We ran r2SCAN+rVV10 on monoclinic Mg3P2O8(011)/hexagonal GaN(11-20) and found that its work of separation (WoS) is 0.787 J/m2, its shortest film–substrate distance is 1.93 Å and its interface dipole Δ is -0.0119 eV.
When trigonal HfTe2(0001)/rhombohedral ZnTiO3(0001) is calculated with r2SCAN+rVV10 (remark: this method failed a lab check: work of separation), the work of separation (WoS) is 0.447 J/m2.
When face-centered cubic Au(111)/β-TeO3(01-12), fit 4 is calculated with r2SCAN+rVV10 (remark: this method failed a lab check: work of separation), the work of separation (WoS) is 1.75 J/m2.
When hexagonal PtSn(10-10)/tetragonal Sn(100), fit 3 is calculated with r2SCAN+rVV10, the work of separation (WoS) is 1.42 J/m2, the shortest film–substrate distance is 2.72 Å and the work function difference (PtSn minus Sn) is 0.444 eV.
When AlB2-type ThNi2(10-11)/fcc Cu(100), fit 3 is calculated with r2SCAN+rVV10, the work of separation (WoS) is 3.16 J/m2, the shortest film–substrate distance is 2.37 Å and the work function difference (ThNi2 minus Cu) is -1.26 eV.
We ran r2SCAN+rVV10 on rhombohedral Sr3P2O8(01-12)/cubic GaSb(110) and found that its work of separation (WoS) is 0.388 J/m2, its shortest film–substrate distance is 1.99 Å and its interface dipole Δ is -0.943 eV.
When I-4 Ni3P(100) on Fd-3m Si(100), fit 2 is calculated with r2SCAN+rVV10 (remark: this method failed a lab check: work of separation), the work of separation (WoS) is 3.11 J/m2.
When orthorhombic Pd3Te2(010)/body-centered cubic W(111), fit 4 is calculated with r2SCAN+rVV10, the work of separation (WoS) is 3.63 J/m2, the shortest film–substrate distance is 2.61 Å and the work function difference (Pd3Te2 minus W) is 0.488 eV.
We ran r2SCAN+rVV10 on a Pb(111)/Al-terminated V2AlC(0001) (211 MAX type) stack and found that its interfacial cleavage energy is 1.33 J/m2, its adhesion energy Wad (capped at twice the metal's surface energy) is 0.931 J/m2, its Young's contact angle is 0 degrees and its equilibrium interface separation deq is 2.67 Å.
We ran r2SCAN+rVV10 on 2L-Zr5P2S4 (remark: this method failed a lab check: work of separation) and found that its reversible work of separation per unit interface area is 0.371 J/m2.
We ran r2SCAN+rVV10 on cubic Rb2O(110)/tetragonal CuInS2(110) and found that its work of separation (WoS) is 1.01 J/m2, its shortest film–substrate distance is 1.98 Å and its interface dipole Δ is -2.10 eV.
We ran r2SCAN+rVV10 on hexagonal TaS2(0001)/orthorhombic Sr2PdO3(101) (remark: this method failed a lab check: work of separation) and found that its work of separation (WoS) is 0.894 J/m2.
We ran r2SCAN+rVV10 on orthorhombic Si2CN4(100)/cubic RbI(100) and found that its work of separation (WoS) is 0.272 J/m2, its shortest film–substrate distance is 2.58 Å and its interface dipole Δ is 0.235 eV.
When rhombohedral KErS2(10-14)/cubic GeTe(110) is calculated with r2SCAN+rVV10, the work of separation (WoS) is 0.412 J/m2, the shortest film–substrate distance is 2.46 Å and the interface dipole Δ is -0.851 eV.
When monoclinic BiS2(10-1)/tetragonal BaTiO3(100) is calculated with r2SCAN+rVV10, the work of separation (WoS) is 0.878 J/m2, the shortest film–substrate distance is 2.28 Å and the interface dipole Δ is 0.804 eV.
When cubic Laves phase PrMg2(111)/MgCu2-type YPt2(111) is calculated with r2SCAN+rVV10, the work of separation (WoS) is 3.10 J/m2, the shortest film–substrate distance is 2.63 Å and the work function difference (PrMg2 minus YPt2) is -1.10 eV.